DFT results

| Compound | Space group | Case | Functional | Remark | net magnetic moment μ [Bohr magnetons per atom] |
|---|---|---|---|---|---|
| KCrS2 | P-3m1 | - | WC+U | - | 0.8 |
| NiAgCu2 | R3m, #160 | (11-20) face, 5.3 Å film | HSE06 | - | 0.2 |
| Co8N | Fm-3m | - | PBEsol+SOC | - | 1.2 |
| MnGa12 | Im-3 | - | HSE06 | - | 0.2 |
| LuCu2O4 | I41/a | - | PBEsol | - | 0.1 |
| IrCu3Al6 | - | (11-20) thin film, about 8 Å thick, with Ti for the outermost Al | r2SCAN | - | 0.2 |
| SmTlS2 | R-3m | (11-20) surface, 4.1 Å film | r2SCAN | - | 1.2 |
| Rb3Mn2Br7 | I4/mmm | - | LDA | not the ground state | 0.8 |
| MnPdNiGa | I-4m2, #119 | (100) face, 9.5 Å film | LDA | - | 1.0 |
| SrEuAg2Cu2Ge4 | C222 | - | HSE06 | - | 0.7 |
| DyNiSb2 | P4/nmm, #129 | - | MS-PBEl | - | 1.2 |
| CoFe | - | (110) film, about 8 Å thick, with Mn for the outermost Fe | WC | - | 2.3 |
| Co3CuAl2 | P3m1, #156 | (11-20) face, 3.9 Å film | PBEsol | - | 0.7 |
| CoCu4 | - | (0001) thin film, about 10 Å thick ({111} on the underlying cubic axes) | HSE03 | - | 0.4 |
| V3Ru2Fe2 | R-3m | - | r2SCAN+rVV10 | doubtful | 0.5 |
| FeRh2In | Fm-3m, #225 | - | r2SCAN+rVV10 | - | 1.1 |
| nickel metavanadate | C2/c, #15 | (001) face, 10.6 Å film | HSE06 | - | 0.2 |
| Fe2Co7Si3 | Immm, #71 | - | r2SCAN | - | 1.3 |
| Sc2FeRuCo4C2 | I4/mmm, #139 | - | WC | - | 0.2 |
| VSn2 | - | (0001) thin film, about 7 Å thick | r2SCAN | - | 0.9 |
| NbCrTe5 | P2_1/m, #11 | (001) face, 20.1 Å film | HISS | - | 0.4 |
| Fe5Sn | C2/m, #12 | (110) face, 14.2 Å film | HSE12s | - | 2.5 |
| CoPtNi2 | P4mm | (110) surface, 7.4 Å film | optB88-vdW | - | 0.9 |
| Mn4Fe2PtNi3 | P4mm, #99 | (110) face, 6.0 Å film | PBEsol | doubtful: the cells may be in different spin or electronic states, so their differences needn't come from the stated change | 1.2 |
| RhCu4Al5 | - | (110) thin film, about 9 Å thick ({310} on the underlying cubic axes), with Co for the outermost Cu | HSE06 | doubtful | 0.2 |
| MnPdS2 | R-3m, #166 | (10-10) face, 4.5 Å film | vdW-DF-C09 | - | 0.5 |
| CeAgSi2 | Cmcm, #63 | (001) face, 6.2 Å film | HSE06 | - | 0.3 |
| FeCoNi3 | Cmcm, #63 | (001) face, 3.5 Å film | PBEsol | - | 1.4 |
| ZrNbMn2 | Fm-3m, #225 | (110) face, 6.5 Å film | MS-PBEl | - | 0.8 |
| Cr2Rh3Pt4 | C2/m, #12 | (001) face, 22.9 Å film | LDA | not the ground state | 0.4 |
| Mg2Sc3Ni2 | - | (110) thin film, about 11 Å thick (on the ordered crystal's own axes), with In for the outermost Mg | LDA | - | 0.0 |
| Cr2InCl6 | P-31m | (11-20) surface, 9.3 Å film | HSE06 | - | 0.8 |